Simulation summary

## orthorhombic Ni$_2$CuSi$_2$ in Cmcm
DFT-r2SCAN results
formation energy per atom: -0.31 eV atom⁻¹

## Zn4FeScO7 in P63/mmc
r2SCAN+U results
bulk modulus K: 164 GPa

## AgCdGaTe3 in Cm
r2SCAN+rVV10 results
net magnetic moment μ: 0.00 μB per atom

## orthorhombic MnF$_3$ in Pnma
r2SCAN+U+rVV10 results
formation energy per atom: -2.76 eV atom⁻¹
experimental value: MnF3 (C2/c): formation enthalpy = -1071.1 kJ/mol, or -2.7753 eV/atom (298 K)

## tetragonal SrCuN(102) in P4$_2$/mmc
DFT-r2SCAN results
WF: 3.28 eV

## orthorhombic Tl$_2$CaO$_4$ in Cmcm
DFT-r2SCAN results
D$_{calc}$: 8.78 g/cm3
energy above the lowest-energy combination of other phases: -1 meV/atom
cohesion energy: 4.01 eV atom⁻¹

## orthorhombic NiTh$_4$N$_3$ in Cmcm
DFT-r2SCAN results
net magnetic moment μ: 0.00 μB per atom

## CaN$_{4}$WZr in P-1, No. 2
DFT-r2SCAN results
cell volume per atom: 14.7 A^3/atom

## MgPd3 in P63/mmc
DFT-r2SCAN results
net magnetic moment μ: 0.00 μB per atom

## YAg3PdO4 in Pnma
r2SCAN+rVV10 results
D$_{calc}$: 7.35 g/cm3
energy above the lowest-energy combination of other phases: 98 meV/atom
cohesion energy: 4.58 eV atom⁻¹

## VCrNi2 in I-4m2
DFT-r2SCAN results
net magnetic moment μ: 0.83 μB per atom

## monoclinic MnCoIrSi in C2
DFT-r2SCAN results
G: 76 GPa
E-modulus: 202 GPa

## RhNb2O7 in P21/c
r2SCAN+rVV10 results
formation energy per atom: -2.33 eV atom⁻¹

## MnFeGe2 in Pmn21
DFT-r2SCAN results
formation energy per atom: -0.01 eV atom⁻¹

## CaCu3Re4O12 in Im-3
r2SCAN+U results
net magnetic moment μ: 0.00 μB per atom

## hexagonal La$_3$Mg$_3$PtSi$_2$ in P-62m
DFT-r2SCAN results
cell volume per atom: 24.1 A^3/atom

## triclinic Cu$_2$NiTeO$_5$ in P-1
r2SCAN+U results
cell volume per atom: 12.2 A^3/atom

## Co6RhPt in Fm-3m, (110) surface
DFT-r2SCAN results
WF: 4.62 eV

## triclinic Cr$_2$V$_2$O$_7$ in P-1
r2SCAN+U results
formation energy per atom: -2.41 eV atom⁻¹

## monoclinic Ni$_3$Cu$_3$Te in C2/m
DFT-r2SCAN results
remark: the magnetic order is undecided
net magnetic moment μ: 0.05 μB per atom

## trigonal YSn$_2$TaN$_4$ in P3m1
r2SCAN+rVV10 results
formation energy per atom: -0.80 eV atom⁻¹

## Li4Ba2Fe2Al2As5P in Pmm2
DFT-r2SCAN results
formation energy per atom: -0.84 eV atom⁻¹

## monoclinic Bi$_4$As$_2$S$_3$ in C2/m
r2SCAN+rVV10 results
formation energy per atom: -0.23 eV atom⁻¹

## rhombohedral Zr$_2$TiN$_4$ in R-3m
DFT-r2SCAN results
net magnetic moment μ: 0.00 μB per atom